Computed values

gas-phase dissociative ionization e⁻ + PCl2(NHMe) → PCl(NHMe)⁺ + Cl + 2 e⁻ by PBE0-D3(BJ)//ωB97X-D3(BJ) (remark: not checked against measurements) => thermochemical threshold energy at 0 K 10.44 eV
bare monoclinic HfO2(001), ordered monolayer of the phosphonic acid C6H7O3P (R-PO(OH)2 → RPO3H* + H*, R = phenyl, H* on a surface anion) by r2SCAN+rVV10 on rev-vdW-DF2 geometries (remark: not checked against measurements; a small difference, which magnifies errors; at one density or more, includes a rearrangement of the surface; at one density or more, protons moved, so the layer isn't quite the equation's product) => reaction energy per added molecule (on going from 2.53 to 3.79 per nm², negative if favourable) -3.1 eV
W at the fcc Cu Σ5 (310)[001] symmetric tilt GB, solute concentration at the boundary of 1 atom/0.81 nm² by r2SCAN (remark: not checked against measurements) => free-surface segregation energy from a substitutional site in bulk Cu (negative if bound) (solute at its most stable site on either fracture surface) -0.41 eV
H-covered 4H-SiC(000-1), neutral O atom on C's site, 0.98 nm² cell by r2SCAN+rVV10 (remark: includes a rearrangement of the surface; its k-points omit Γ, so the gap may be too wide) => calculated gap of the thin slab with its surface states (with O in the top atomic layer) 3.13 eV, calculated gap of the thin slab with its surface states (with O in the third atomic layer) 1.15 eV
silylation channel of the gas-phase MoCl₄ + Si₂H₆ reaction leading to Mo(SiH₃)Cl₃ + SiH₃Cl by r2SCAN-D4 on a saddle from the learned potential OrbMol-v2 (remark: not checked against measurements; DFT didn't confirm this saddle) => transition-state electronic energy relative to the separated reactants (triplet path) 94.7 kJ/mol
bare Ru(0001) versus methylated amorphous SiO2 (a model of SiOCH), with 2.8 Si-CH3 and 1.4 OH per nm², initial uptake of dicarbonyl(cyclopentadienyl)(ethyl)ruthenium after the inhibitor (dimethylamino)trimethylsilane (100 Pa; a full layer wherever it stays), precursor at 10 Pa by transition-state theory on rev-vdW-DF2//r2SCAN+rVV10 (no better than guessing on published processes) (remark: this method missed its lab check on sticking probabilities; first steps on ideal surfaces, not a film's selectivity; one patch of a glass that a learned potential made; the slab may have a lower form; this approach missed its lab check on selectivity; uptake on Ru(0001) is rough) => log10 of the uptake rate on Ru(0001) over that on SiOCH (150 °C) 10.7, log10 of the uptake rate on Ru(0001) over that on SiOCH (250 °C) 8.2, log10 of the uptake rate on Ru(0001) over that on SiOCH (350 °C) 6.8
WS₂ (2H polytype, P63/mmc) containing 5.7×10²⁰ N atoms per cm³ on 1.56% of its S lattice sites, layered bulk, neutral dopants in a periodic supercell, undoped r2SCAN+rVV10 lattice parameters, without SOC by r2SCAN on r2SCAN+rVV10 geometries (remark: the same calculation in HSE06 missed its lab check) => calculated change in the band gap on doping (between the host-like band edges) -0.088 eV
amorphous SiO2 with 4.1 OH per nm², band of the rock of CH3 bonded to Si (the highest in wavenumber of 3 such; 2 modes per cell) at the reacting site before the step O-H* + O-SiMe2(NMe2)* → (O)2SiMe2* + HNMe2 (earlier: SiMe2(NMe2)2 binds at O-H and loses NMe2 as HNMe2), 1.5 nm² cell by r2SCAN+rVV10 (remark: such values missed their lab check in r2SCAN+rVV10; one small patch, and a learned potential made the glass) => harmonic wavenumber (intensity-weighted mean) 842 cm-1, harmonic wavenumber with D in place of H 741 cm-1
clean Ru(0001) surface, Cl atom (in Cl2Si; bonded to Si, and to Ru of the surface) of reacted Si2Cl6 (split into ClSi (on Ru), 3 × Cl (on Ru) and Cl2Si (on Ru)), coverage 0.99 × 10¹⁴ cm⁻² by r2SCAN on r2SCAN+rVV10 geometries (remark: other products may be lower) => Bader charge of Cl (ground state) -0.67 e, Bader charge of Cl (with the core hole, counting its charge) -0.08 e, adsorbate's gain of Bader electrons with the core hole (which overstates the charge transfer) 0.80
amorphous 1:4:1 indium-gallium-zinc oxide, O atom (bonded to 1 In and 2 Ga; 3.12 Å from the defect) at interstitial H (charge -1; as H on metal; nearest metals In at 1.9 Å, In at 2.0 Å, Zn at 2.8 Å, In at 2.9 Å and Ga at 3.2 Å) by LAK on r2SCAN geometries (remark: such values missed their lab check; a learned potential made the glass; usually not the lowest form at this charge) => quadrupole coupling C_Q of ¹⁷O 4.11 MHz
the reaction C2H2* → CHC* + H* on Rh(111) precovered with 4.0 CH3C per nm², 1.01 nm² cell by RPBE//rev-vdW-DF2 (remark: any barrier to entering the layer is left out) => energy of the transition state relative to the gas-phase reactant -0.74 eV
the reaction CH3NH* → CH2NH* + H* on Si-terminated CoSi2(111) by optB88-vdW//rev-vdW-DF2 (remark: not checked against measurements) => reaction energy (each species adsorbed separately) 0.48 eV
H-covered Ge(111), reaction BCl3(g) + H* → BCl2* + HCl(g) (exchange with a surface group; the two bonds swap partners) at a surface Ge atom, 1.25 nm² cell by HSE06-D3(BJ)//r2SCAN+rVV10 (remark: not checked against measurements) => adsorption energy before reaction (negative if bound) -0.35 eV, reaction energy (from the separated reactants to the separated products) 0.39 eV, reaction energy (from the separated reactants to the adsorbed products, before desorption) 0.18 eV, desorption energy of the gaseous product 0.21 eV
the gas-phase reaction GeCl3(NHEt) → GeCl3(NH2) + C2H4 by ωB97M-V//PBE0-D3(BJ) (remark: not checked against measurements) => activation enthalpy at 298 K (one step) 301.2 kJ/mol, Gibbs energy of activation at 298 K and 1 bar (one step) 299 kJ/mol, Gibbs energy of activation at 500 K and 1 bar (one step) 298 kJ/mol, Gibbs energy of activation at 700 K and 1 bar (one step) 296 kJ/mol
Li-B co-doped wurtzite ZnO with 16.7% Li and 16.7% B on the cation sites, fully relaxed, single Zn₃₂Li₈B₈O₄₈ SQS by PBEsol (remark: not checked against measurements) => lattice constant a 3.137 Å, lattice constant c 5.030 Å
AlRu (Pm3̄m), Fe substituting for Al at the (112) antiphase boundary, R = 1/2[111̄], after in-plane sliding away from the ideal structure by r2SCAN => magnetic moment of Fe (on the site nearest the fault plane) 2.81 μB, magnetic moment of Fe (far from the fault) 2.80 μB